crystal & symmetry & method & theoretical band-gap energy [eV] \\
\hline
Rb$_{2}$SrOsO$_{6}$ & Fm$\bar{3}$m & DD-r2SCANH & 3.01 \\
BeCd$_{2}$Zn$_{5}$Se$_{8}$ & R3m & HSE & 1.93 \\